Simulation summary

Ge1 Nb1 Ni1 in No. 216 by TM => cell volume per atom 15 A^3/atom
La6 N2 O2 S3 Se1 in No. 8 by DFT-PBEsol => average electron effective mass 0.98 mₑ
Ni1 Si1 Ta1 in No. 216, external pressure of 5 GPa by HSE12s => lowest zone-centre optic mode frequency (negative when imaginary) 251.3 cm^-1
Ag2 Ge1 Hg1 Se3 Te1 in No. 8, external pressure of 4 GPa by DFT-PBEsol => cell volume per atom 24 A^3/atom
Hf2 Pt2 Sr1 in No. 139 by DFT-PBEsol => electron-phonon resistivity at 300 K 21 μΩ cm
Ge1 Si7 in No. 25 by PET-OMAD-S (machine-learned potential) => cell volume per atom 20 A^3/atom
Cd1 Te4 Zn3 in No. 215 by rev-vdW-DF2 => cell volume per atom 31 A^3/atom
Na2CdCl4 in Cmmm by PET-OMat-S (machine-learned potential) => cell volume per atom 26 A^3/atom
In1 N2 Sc1 in No. 166, (0001)-plane biaxial strain: +1.5% by DFT-PBEsol => cell volume per atom 12 A^3/atom
Heusler Ru2MnGa in Fm-3m by rev-vdW-DF2 (remark: not the ground state) => cell volume per atom 13 A^3/atom
Al4 Co3 Sc1 in No. 229 by DFT (LDA) => N(E) within ~0.4 eV of EF 0.899 states/eV per atom, maximum atom-resolved spin moment 0.000 μ_B
WTi2Ru5 in Fmm2 by DFT-PBEsol => calculated energy gap 0.0 eV